First-principles data

PF2O adsorbate on Ir(111); rev-vdW-DF2; shortest O-Ir distance (adsorbate O, surface Ir): 2.14 Å; shortest P-Ir distance (adsorbate P, surface Ir): 2.22 Å; O–P bond length in the adsorbate: 1.55 Å; P–F bond length in the adsorbate: 1.58 Å